Simulation summary

| formula | space group | case | functional | remark | result |
|---|---|---|---|---|---|
| hafnium(IV) oxide (HfO2) | Pca2_1, No. 29 | scandium at the hafnium position next to tantalum at the hafnium position (Sc_Hf–Ta_Hf), charge +1, spin 1/2, about C1 symmetry, nucleus: O with 2 Hf at 2.02 to 2.12 Å and 1 Sc at 2.14 Å, 2.67 Å from the atom with the most spin | DD-PBE0 on HSE06 geometries | the electron may be partly the host's own; the sign means little, as η is near 1 | quadrupole coupling eQVzz/h of ¹⁷O -1.07 MHz |
| monoclinic ZrO2 | P21/c | Si on Zr's site next to interstitial O, charge +1, spin 1/2, about C1 symmetry, nucleus: O with 1 Si at 1.78 Å and 2 Zr at 2.10 to 2.22 Å, 2.3 Å from the atom with the most spin | r2SCAN on HSE06 geometries | - | quadrupole coupling eQVzz/h of ¹⁷O -2.74 MHz; net spin on the atom (in its Voronoi cell) 0.101 electrons |
| α-Al2O3 | R-3c | Pt on Al's site, charge -1, spin 1, about C3 symmetry, nucleus: O with 4 Al at 1.81 to 2.01 Å, 4.23 Å from the atom with the most spin, mean of 3 alike | DD-PBE0 on HSE06 geometries | the sign means little, as η is near 1 | quadrupole coupling eQVzz/h of ¹⁷O 2.18 MHz |